Relaxed structures from a DFT study of the gas-phase protolysis Sc(Me-amd)Cp2 + HCOOH → Sc(HCOO)Cp2 + HMe-amd; HMe-amd: N,N'-dimethylacetamidine, Me-amd: N,N'-dimethylacetamidinate

They can include metastable forms and fragments. Learned potentials proposed many of the starting structures.

The products' complex (15 C, 21 H, 2 N, 2 O and 1 Sc atoms, singlet), relaxed in ωB97X-D3(BJ):
41
pbc="F F F"
Sc 0.988 0.231 0.431
C -2.382 -0.163 -3.113
H -3.178 0.595 -3.2
H -2.828 -1.164 -3.224
H -1.668 -0.014 -3.933
N -1.63 -0.034 -1.88
C -2.074 -0.253 -0.635
C -3.53 -0.609 -0.459
H -4.107 -0.463 -1.378
H -3.979 0.003 0.336
H -3.623 -1.663 -0.154
N -1.257 -0.168 0.38
C -1.799 -0.441 1.706
H -0.977 -0.483 2.433
H -2.495 0.345 2.047
H -2.325 -1.41 1.76
C 2.876 -1.238 1.077
H 3.779 -0.791 1.491
C 2.636 -1.497 -0.29
H 3.31 -1.257 -1.112
C 1.357 -2.092 -0.41
H 0.868 -2.38 -1.342
C 0.815 -2.219 0.891
H -0.157 -2.643 1.136
C 1.742 -1.677 1.812
H 1.621 -1.624 2.895
C 0.842 1.535 2.551
H 0.488 1.062 3.468
C 0.049 2.236 1.604
H -1.031 2.37 1.644
C 0.901 2.715 0.588
H 0.592 3.25 -0.309
C 2.226 2.319 0.903
H 3.113 2.517 0.3
C 2.189 1.605 2.124
H 3.045 1.179 2.645
O 0.86 0.212 -3.678
C 1.57 0.514 -2.732
H 2.673 0.617 -2.864
O 1.151 0.753 -1.531
H -0.652 0.223 -1.979

The products' complex (15 C, 21 H, 2 N, 2 O and 1 Sc atoms, singlet), relaxed in ωB97X-D3(BJ):
41
pbc="F F F"
Sc 0.904 0.331 0.538
C -0.613 1.423 -1.988
H -1.358 2.237 -1.936
H -0.64 1.001 -3.007
H 0.376 1.881 -1.856
N -0.819 0.413 -0.956
C -1.881 -0.341 -1.055
C -2.872 -0.177 -2.181
H -3.165 0.878 -2.278
H -3.775 -0.776 -2.03
H -2.41 -0.478 -3.134
N -2.114 -1.3 -0.15
C -3.189 -2.274 -0.162
H -2.99 -2.971 0.662
H -4.177 -1.81 -0.001
H -3.214 -2.851 -1.101
C 2.619 -1.478 0.447
H 2.738 -2.121 1.319
C 3.29 -0.256 0.224
H 4.036 0.189 0.881
C 2.832 0.278 -1.011
H 3.166 1.21 -1.469
C 1.888 -0.628 -1.547
H 1.352 -0.512 -2.489
C 1.739 -1.704 -0.641
H 1.055 -2.547 -0.746
C 2.076 2.285 1.542
H 3.163 2.33 1.505
C 1.3 1.693 2.564
H 1.683 1.172 3.443
C -0.068 1.872 2.235
H -0.916 1.495 2.806
C -0.134 2.563 1.008
H -1.048 2.844 0.485
C 1.192 2.807 0.566
H 1.485 3.339 -0.34
O 0.027 -1.002 1.806
C -0.019 -2.191 2.317
H 0.793 -2.407 3.051
O -0.864 -3.033 2.065
H -1.447 -1.385 0.612
